Computed values

bare TiN(100) surface, reaction MoF6 → MoF5* + F* at a full inhibitor layer of aniline (bound by aniline → C6H6N* + ½ H2; 4.5 per nm²), 1.78 nm² slab cell, gas phase at 10 Pa / transition-state theory on rev-vdW-DF2//r2SCAN+rVV10 (remark: not checked against measurements; from a constrained structure, not a true saddle; the adsorbed precursor is ionized, so this holds only at about one per cell; the rate leaves out the wait in a deeper state, so may be far too fast; the top may be a constrained point on the way into the layer; with estimated vibrations) / log10 of the net rate per site in s⁻¹, ignoring competing reactions (250 °C) -8.7 / log10 of the net rate per site in s⁻¹, ignoring competing reactions (400 °C) -6.6 / log10 of the net rate per site in s⁻¹, ignoring competing reactions (550 °C) -5.9
CH3CH2CH2 adsorbed on the Ru (10-11) facet / optB88-vdW//rev-vdW-DF2 (remark: the same calculation in rev-vdW-DF2 missed its lab check) / formation energy (against CH4(g) and H2(g)) 1.14 eV
alpha-Al2O3 (0001) after chlorination, with 5.1 singly coordinated Cl and 5.1 bridging OH per nm², etch step *AlCl + *O + HF(g) + HF(g) → *AlCl-F + *O-H + HF(g) (HF splitting its H-F bond over AlCl and O, with a second HF as the proton's relay), lateral cell size: 1.37 nm² / rev-vdW-DF2//r2SCAN+rVV10 (remark: not checked against measurements; a higher saddle may lie on the way; the saddle covers only a later part of the step; the saddle covers only part of the step) / reverse barrier (from the adsorbed products) 0.29 eV
a-InGaZnO4 with a surface OH coverage of 6.9 per nm², reaction MoO2Cl2 → MoO2Cl* + Cl* at a full inhibitor layer of aniline (bound by aniline + OH* → C6H6N* + H2O; 4.3 per nm²), less one molecule per cell,, 1.16 nm² slab cell, gas phase at 10 Pa / transition-state theory on HSE06-D3(BJ)//r2SCAN+rVV10 (remark: not checked against measurements; one patch of a glass that a learned potential made; the product can fall back, so it assumes a further step that takes 1 s; the slab has a lower form; with estimated vibrations) / log10 of the net rate per site in s⁻¹, ignoring competing reactions (250 °C) -6.0 / log10 of the net rate per site in s⁻¹, ignoring competing reactions (400 °C) -7.6 / log10 of the net rate per site in s⁻¹, ignoring competing reactions (550 °C) -8.5